- C4N4Te (P212121): r2SCAN+rVV10 net magnetic moment 0.00 μB per atom
- HeV8C8 (Imm2), NM calculation: r²SCAN volume 9.0 Å³ per atom